HSEsol predicts that epsilon-Co3N (-0.8% biaxial strain in the (10-10) plane) has a computed band-gap energy of 0.00 eV.
DFT-HSE06 gives Mg2Pb4Se5Te (P-3m1) a computed band-gap energy of 0.80 eV.